With RPBE, we obtain for Si_Mo substitutional defect at the coincidence-site interface of tetragonal-phase MoSi2(110) and Ta-terminated WC-structured TaN(0001) (one antisite atom per 0.71 nm², matched at 4:9 surface cells, rotated by 0.1°, TaN strained by 2.8% and 2.5%) (remark: not checked against measurements; an idealized interface, with no sites tried inside the TaN) a segregation energy at the most stable site, relative to a substitutional site in bulk MoSi2 (negative = favorable segregation) of -3.71 eV.
Calculations on Cl substituting for Si at the coincidence interface of tetragonal MoSi2(110) with Si-terminated 3C-SiC(111) (substituting on the most open Si site, one solute atom per 0.71 nm², matched at 4:9 surface cells, rotated by 0.1°, SiC strained by -2% and -2.3%) with DFT (r2SCAN) (remark: not checked against measurements; an idealized interface, with no sites tried inside the SiC) yield an energy of the segregated solute minus that of the solute on a substitutional site in bulk MoSi2 of -1.97 eV.
With DFT (r2SCAN), we obtain for Si-site Mg at the symmetric tilt grain boundary with (112) boundary plane and [1-10] tilt axis in C11b MoSi2 (substituting on the most compressed Si site, one solute atom per 0.82 nm²) (remark: not checked against measurements) an energy of the segregated solute minus that of the solute on a substitutional site in bulk MoSi2 of 0.03 eV.
With DFT (r2SCAN), we obtain for Cu substituting for Mo at the coincidence interface of tetragonal MoSi2(110) with Ti-terminated TiN(111) (one solute atom per 0.71 nm², matched at 4:9 surface cells, rotated by 0.1°, TiN strained by 0.9% and 0.6%) (remark: not checked against measurements; an idealized interface, with no sites tried inside the TiN) a segregation energy at the most stable site, relative to a substitutional site in bulk MoSi2 (negative = favorable segregation) of -2.33 eV.